{"compound": "GeLi₂O₆Te", "space_group": "R3", "system": "NM calculation", "method": "DFT-r2SCAN", "energy of formation [eV/atom]": -1.68}
{"compound": "CdP₂Si", "space_group": "Pna2₁", "method": "r2SCAN+rVV10", "net moment [μB/atom]": 0.00}
{"compound": "GaInLa₂O₆", "space_group": "P2₁/c", "method": "DFT-r2SCAN", "static permittivity": 24.1}
{"compound": "orthorhombic LaScO3", "space_group": "Pnma", "method": "DFT-r2SCAN", "energy of formation [eV/atom]": -3.83}